DFT results

Crystal  Case  Theory  Remark  Result
amorphous InGaZnO4 of low density (5.53 g/cm³)  O atom (bonded to 1 In and 2 Ga; 3.06 Å from the defect) at an O vacancy holding one H (charge +1; as H on metal; the missing O was bonded to 2 In and 1 Zn; nearest metals In at 1.9 Å, In at 2.0 Å, In at 3.2 Å, Zn at 3.4 Å and In at 3.4 Å)  r2SCAN meta-GGA  such values missed their lab check; a learned potential made the glass; includes a lasting rearrangement of the glass  ¹⁷O C_Q 6.09 MHz; quadrupolar asymmetry parameter η_Q 0.43
amorphous In-Ga-Zn oxide (In:Ga:Zn = 1:2:1)  O atom (bonded to 2 Ga and 1 Zn; 2.75 Å from the defect) at interstitial H (charge +1; as a hydroxyl; nearest metals Zn at 2.5 Å, Zn at 2.5 Å, Zn at 2.5 Å, Ga at 3.2 Å and Ga at 3.2 Å)  HSE06 on r2SCAN geometries  such values missed their lab check; a learned potential made the glass  ¹⁷O C_Q 5.34 MHz
amorphous 1:1:4 indium-gallium-zinc oxide  O atom (bonded to 1 In and 3 Zn; 3.64 Å from the defect) at interstitial H (charge +1; as a hydroxyl; nearest metals Zn at 2.3 Å, Ga at 2.4 Å, Ga at 2.7 Å, Zn at 2.8 Å and Zn at 3.2 Å)  LAK on r2SCAN geometries  such values missed their lab check; a learned potential made the glass; includes a lasting rearrangement of the glass  ¹⁷O C_Q 2.13 MHz
amorphous indium zinc oxide with an atomic In:Zn ratio of 1:1  O atom (bonded to 4 In; 2.27 Å from the defect) at interstitial H (charge -1; as a hydroxyl; nearest metals Zn at 2.2 Å, Zn at 2.4 Å, In at 2.6 Å, In at 2.6 Å and In at 2.7 Å)  r2SCAN meta-GGA  such values missed their lab check; a learned potential made the glass; metals trap two of the electrons, and in HSE06 such forms are almost never as stable as charge +1; includes a lasting rearrangement of the glass  ¹⁷O C_Q -2.13 MHz; quadrupolar asymmetry parameter η_Q 0.39
amorphous 2:3:1 indium-gallium-zinc oxide  O atom (neighbours Ga at 1.84 Å (which has 4 O), In at 2.04 Å (6 O), In at 2.13 Å (6 O); 2.95 Å from the defect) at an O vacancy holding one H (charge +1; as H on metal; the missing O was bonded to 1 In and 2 Ga; nearest metals Ga at 1.8 Å, In at 2.2 Å, Ga at 2.9 Å, Ga at 3.4 Å and Ga at 3.6 Å)  LAK on r2SCAN geometries  such values missed their lab check; a learned potential made the glass; includes a lasting rearrangement of the glass  ¹⁷O C_Q 5.06 MHz; quadrupolar asymmetry parameter η_Q 0.25
amorphous indium zinc oxide with an atomic In:Zn ratio of 2:1  O atom (bonded to 2 In and 2 Zn at 1.96 to 2.52 Å), sample 2, generated by quenching, no defect introduced  r2SCAN meta-GGA  such values missed their lab check; a learned potential made the glass  ¹⁷O C_Q 2.71 MHz; quadrupolar asymmetry parameter η_Q 0.43
amorphous 2:2:1 indium-gallium-zinc oxide  O atom (bonded to 2 In and 1 Zn; 1.74 Å from the defect) at interstitial H (charge +1; as a hydroxyl; nearest metals Ga at 2.3 Å, Zn at 2.5 Å, Zn at 2.9 Å, In at 3.0 Å and In at 3.1 Å)  HSE06 on r2SCAN geometries  such values missed their lab check; a learned potential made the glass  ¹⁷O C_Q 3.09 MHz
amorphous indium gallium oxide with an atomic In:Ga ratio of 1:5  O atom (bonded to 3 Ga; 3.32 Å from the defect) at interstitial H (charge +1; as a hydroxyl; nearest metals Ga at 2.4 Å, Ga at 2.5 Å, In at 2.5 Å, Ga at 2.8 Å and Ga at 2.9 Å)  LAK on r2SCAN geometries  such values missed their lab check; a learned potential made the glass  ¹⁷O C_Q 3.73 MHz
amorphous 1:3:2 indium-gallium-zinc oxide  O atom (bonded to 3 Ga; 3.22 Å from the defect) at interstitial H (charge -1; as H on metal; nearest metals In at 1.8 Å, Zn at 2.0 Å, In at 2.8 Å, Ga at 2.9 Å and Zn at 3.2 Å)  HSE06 on r2SCAN geometries  such values missed their lab check; a learned potential made the glass; usually not the lowest form at this charge  ¹⁷O C_Q 5.63 MHz
amorphous 3:2:1 indium-gallium-zinc oxide  O atom (bonded to 2 In and 1 Ga; 3.29 Å from the defect) at an O vacancy (charge 0; the missing O was bonded to 3 In and 1 Ga; nearest metals Ga at 1.4 Å, In at 1.8 Å, In at 2.3 Å, In at 2.9 Å and Ga at 3.7 Å)  HSE06 on r2SCAN geometries  such values missed their lab check; a learned potential made the glass; the structure isn't a minimum in HSE06  ¹⁷O C_Q 5.91 MHz
amorphous 10:1:1 indium-gallium-zinc oxide  O atom (bonded to 3 In and 1 Zn; 2.94 Å from the defect) at an O vacancy (charge +2; the missing O was bonded to 3 In and 1 Zn; nearest metals Zn at 2.3 Å, In at 2.3 Å, In at 2.4 Å, In at 2.7 Å and Zn at 3.1 Å)  LAK on r2SCAN geometries  such values missed their lab check; a learned potential made the glass  ¹⁷O C_Q 2.78 MHz
amorphous indium zinc oxide with an atomic In:Zn ratio of 1:2  O atom (bonded to 2 In and 2 Zn; 2.86 Å from the defect) at an O vacancy (charge +2; the missing O was bonded to 3 In and 1 Zn; nearest metals In at 2.3 Å, Zn at 2.5 Å, In at 2.7 Å, In at 3.2 Å and In at 3.3 Å)  r2SCAN meta-GGA  such values missed their lab check; a learned potential made the glass  ¹⁷O C_Q 3.17 MHz; quadrupolar asymmetry parameter η_Q 0.37
amorphous gallium zinc oxide with an atomic Ga:Zn ratio of 5:1  O atom (bonded to 3 Ga; 3.78 Å from the defect) at an O vacancy holding one H (charge +1; as H on metal; the missing O was bonded to 3 Ga; nearest metals Ga at 1.8 Å, Ga at 2.0 Å, Ga at 2.0 Å, Zn at 3.2 Å and Ga at 3.4 Å)  HSE06 on r2SCAN geometries  such values missed their lab check; a learned potential made the glass; includes a lasting rearrangement of the glass  ¹⁷O C_Q 5.64 MHz
amorphous 3:1:2 indium-gallium-zinc oxide  O atom (bonded to 2 In and 1 Ga; 2.61 Å from the defect) at an O vacancy holding one H (charge +1; as H on metal; the missing O was bonded to 4 In; nearest metals In at 2.1 Å, In at 2.3 Å, In at 2.3 Å, In at 2.5 Å and Ga at 3.5 Å)  LAK on r2SCAN geometries  such values missed their lab check; a learned potential made the glass  ¹⁷O C_Q 5.05 MHz
amorphous indium gallium oxide with an atomic In:Ga ratio of 3:1  O atom (bonded to 2 In and 1 Ga; 1.89 Å from the defect) at interstitial H (charge +1; as a hydroxyl; nearest metals In at 2.4 Å, Ga at 2.6 Å, In at 2.7 Å, In at 2.9 Å and Ga at 3.2 Å)  LAK on r2SCAN geometries  such values missed their lab check; a learned potential made the glass  ¹⁷O C_Q 2.58 MHz
amorphous In-Ga-Zn oxide (In:Ga:Zn = 2:1:1)  O atom (bonded to 2 In and 1 Ga at 1.85 to 2.13 Å), defect-free, quenched sample 2  r2SCAN meta-GGA  such values missed their lab check; a learned potential made the glass  ¹⁷O C_Q 3.57 MHz; quadrupolar asymmetry parameter η_Q 0.57
amorphous gallium zinc oxide with an atomic Ga:Zn ratio of 1:1  O atom (bonded to 1 Ga and 3 Zn; 3.85 Å from the defect) at an O vacancy holding one H (charge -1; as H on metal; the missing O was bonded to 1 Ga and 3 Zn; nearest metals Ga at 1.5 Å, Zn at 1.7 Å, Zn at 1.8 Å, Zn at 2.0 Å and Ga at 3.3 Å)  LAK on r2SCAN geometries  such values missed their lab check; a learned potential made the glass; metals trap two of the electrons, and in HSE06 such forms are almost never as stable as charge +1  ¹⁷O C_Q -3.05 MHz
non-crystalline Ga₂O₃  O atom (bonded to 3 Ga at 1.85 to 2.15 Å), sample 2, generated by quenching, no defect introduced  r2SCAN with semicore states  such values missed their lab check; a learned potential made the glass  ¹⁷O C_Q 6.49 MHz
amorphous 1:1:2 indium-gallium-zinc oxide  O atom (bonded to 1 In, 1 Ga and 1 Zn; 2.95 Å from the defect) at an O vacancy (charge +2; the missing O was bonded to 2 Ga and 1 Zn; nearest metals Ga at 1.7 Å, Zn at 1.9 Å, Ga at 1.9 Å, Zn at 3.3 Å and In at 3.3 Å)  r2SCAN meta-GGA  such values missed their lab check; a learned potential made the glass; the structure isn't a minimum in HSE06; includes a lasting rearrangement of the glass  ¹⁷O C_Q 5.41 MHz; quadrupolar asymmetry parameter η_Q 0.42
amorphous gallium zinc oxide with an atomic Ga:Zn ratio of 1:2  O atom (bonded to 1 Ga and 2 Zn; 3.27 Å from the defect) at an O vacancy holding one H (charge +1; as H on metal; the missing O was bonded to 2 Ga and 2 Zn; nearest metals Ga at 1.7 Å, Zn at 2.5 Å, Zn at 2.7 Å, Zn at 3.4 Å and Ga at 3.6 Å)  r2SCAN meta-GGA  such values missed their lab check; a learned potential made the glass; includes a lasting rearrangement of the glass  ¹⁷O C_Q 4.98 MHz; quadrupolar asymmetry parameter η_Q 0.79
amorphous 3:1:1 indium-gallium-zinc oxide  O atom (bonded to 1 In and 2 Zn at 1.88 to 2.07 Å), sample 2, generated by quenching, no defect introduced  LAK on r2SCAN geometries  such values missed their lab check; a learned potential made the glass; the sign means little, as η is near 1  ¹⁷O C_Q -4.83 MHz
amorphous Ga-Zn oxide (Ga:Zn = 1:5)  O atom (bonded to 4 Zn at 1.95 to 2.04 Å), defect-free, quenched sample 1  r2SCAN meta-GGA  such values missed their lab check; a learned potential made the glass  ¹⁷O C_Q 1.90 MHz; quadrupolar asymmetry parameter η_Q 0.54
amorphous 4:2:3 indium-gallium-zinc oxide  O atom (bonded to 2 In, 1 Ga and 1 Zn; 2.95 Å from the defect) at an O vacancy (charge 0; the missing O was bonded to 2 In and 2 Zn; nearest metals In at 2.1 Å, Zn at 2.1 Å, Zn at 2.6 Å, In at 3.2 Å and In at 3.5 Å)  HSE06 on r2SCAN geometries  such values missed their lab check; a learned potential made the glass; it may ionize in a larger cell; includes a lasting rearrangement of the glass  ¹⁷O C_Q -2.80 MHz
amorphous Ga-Zn oxide (Ga:Zn = 2:1)  O atom (bonded to 3 Ga; 3.28 Å from the defect) at an O vacancy (charge +2; the missing O was bonded to 3 Ga; nearest metals Ga at 2.0 Å, Ga at 2.2 Å, Ga at 2.4 Å, Zn at 3.1 Å and Ga at 3.1 Å)  r2SCAN meta-GGA  such values missed their lab check; a learned potential made the glass  ¹⁷O C_Q 4.75 MHz; quadrupolar asymmetry parameter η_Q 0.60